Calculated properties

Li₃YNi₈ in No. 160 by r2SCAN -> shear modulus 61 GPa, E 156 GPa
ScGa₃S₆ in No. 148 by r2SCAN -> ΔHf -1.02 eV/atom
AgZn2GaO4 in I-42m, (101) surface by r2SCAN (remark: may be polar) -> surface energy 1.23 J/m2
YBiS₃ in No. 11 by r2SCAN+rVV10 -> magnetization M 0.00 μB per atom